Task: estimate the rVV10 result for a freestanding sheet of ZrF4 (Ccce) (2 layers thick).
Answer: cleaving energy 0.28 J/m2

Task: estimate the GGA-PBEsol result for the (101) face of Co5NbTi4 (P4/mmm) (t_film = 11.4 Å).
Answer: avg. NN distance rNN 2.427 angstrom, slab thickness between the outermost nuclei 10.68 angstrom and minimum distance between any two atoms 2.330 angstrom

Q: What does LDA give for ordered AlP0.4Sb0.6 (I-4m2)?
A: The electron effective mass is 0.18 m0.

Q: What does GGA-PBEsol give for the (11-20) face of SnCuAuAg (P3m1) (t_film = 6.3 Å)?
A: The E_vac − EF is 4.42 eV.

Q: What does r²SCAN give for neutral C in an interstitial position (C_i) in ordered Hf0.5Zr0.5Zn (P4/mmm) (32-site supercell)?
A: The maximum host-atom displacement Δr_max is 0.282 angstrom.

Task: estimate the GGA-PBEsol result for neutral interstitial Tl (Tl_i) in MnTl2NaCl6 (I4/m) (30-atom supercell, referenced to the pure elements).
Answer: formation energy 0.15 eV

Task: estimate the HSE06 result for the (10-11) face of Mo3Ti4 (R-3m) (t_film = 11.3 Å) (remark: doubtful: it includes the strain energy of another functional's geometry).
Answer: surface energy σ 2.38 J/m2

Q: What does HSE06 give for Co at the Rh position (CoRh) in Ga4RhIr2 (I4/mmm) (substituted fraction x = 1/4)?
A: The mean density of states in a window of roughly ±0.4 eV centred on EF is 0.313 states/eV per atom.